Task: estimate the r2SCAN result for MgIn$_2$S$_4$ (P$\bar{3}$m1).
Answer: theoretical density 3.72 g/cc, ΔE vs. competing phases 26 meV per atom and cohesive energy of the solid 3.64 eV atom⁻¹
As measured, MgIn2S4 (spinel, Fd-3m) has a density of 4.132 g/cm³ (X-ray density).

Q: What does r2SCAN give for SrCd4 (Imma)?
A: The solar absorption efficiency of a flat surface is 20 %, the plasmonic quality factor −ε$_1$/ε$_2$ at 350 nm is 1.40, the spectral reflectance at 350 nm is 65 %, the visible light transmittance of a film 10 nm thick is 31 % and the absolute reflectance anisotropy between polarizations at 350 nm is 22 points.

Q: What does r2SCAN give for MgBe2P2 (P-3m1)?
A: The high-frequency dielectric constant ε$_∞$ is 8.63, the lowest zone-centre optical mode frequency is 171 1/cm, the highest Γ-point phonon frequency including LO–TO splitting is 571 1/cm, the wavenumber of the lowest infrared-active vibration is 203 1/cm and the zero-frequency birefringence is 0.25.

Task: estimate the r2SCAN+rVV10 result for NaLi$_4$InO$_4$ (P2/c).
Answer: magnetization M 0.00 Bohr magnetons per atom

Task: estimate the r2SCAN result for SrGaSbO (R3m).
Answer: calculated Kane energy E$_P$ of the lowest direct interband transition 13.79 eV and calculated absorption onset relative to the band gap 0.10 eV

Q: What does a calculation of effective masses (r2SCAN on HSE06's structure, without spin-orbit coupling) give for AlSi3As (Cc)?
A: The magnitude of the exchange splitting of the valence band edge is 0.00 eV and the larger of mean m$_e$* and mean m$_h$* at the r²SCAN level is 0.34 m₀.

Q: What does PBE give for Sr$_2$Mg (I4/mmm)?
A: The volume is 42.7 A^3/atom.

Q: What does HSE06 give for Rb2PtI4 (P4/mmm)?
A: The calculated direct band gap is 2.37 eV.

Task: estimate the r2SCAN result for K$_2$MgGeF$_6$ (Fm$\bar{3}$m).
Answer: volume 14.7 A^3/atom

Q: What does HSE06 give for Mg$_2$SnCl$_6$ (P$\bar{3}$1m)?
A: The calculated direct band gap is 4.12 eV.

Q: What does HSE06 give for Li6Mg5In4Cl20 (P21/c)?
A: The calculated band gap is 4.37 eV.

Task: estimate the r2SCAN result for LiScMo$_2$O$_8$ (P$\bar{3}$m1).
Answer: volume 14.0 A^3/atom

Q: What does r2SCAN give for Fe$_3$Si (P6$_3$/mmc)?
A: The maximum magnetic moment on an individual atom is 2.51 μB, the spontaneous magnetization is 1.82 T, the abs(P(E$_F$)) is 17 % and the magnetic energy difference ΔE = E$_{other}$ − E$_{FM}$ (lowest-energy other order) is 51 meV per magnetic atom.
Measurements on Fe3Si (D0_3 (AlFe3 type), Fm-3m) find an ordered moment of 2.2 μB (for Fe, 0 K, C site). Measurements on Fe3Si (Fm-3m) find a saturation magnetisation of 1.24 T.

Task: estimate the the learned potential PET-MAD, at its own relaxed structure and not DFT's result for Tl$_2$Mg$_2$Te$_3$ (R$\bar{3}$m).
Answer: V$_0$ (MLIP-relaxed structure) 35.78 A^3/atom, MLIP formation energy (MLIP-relaxed structures) -0.721 eV atom⁻¹ and MLIP energy above competing phases (MLIP-relaxed structures) 66 meV per atom

Q: What does HSE06 give for ZrSnO$_4$ (Pmn2$_1$)?
A: The calculated direct band gap is 4.09 eV.

Task: estimate the r2SCAN+rVV10 result for Ga$_4$GeSiS$_4$ (R3m).
Answer: volume 21.7 A^3/atom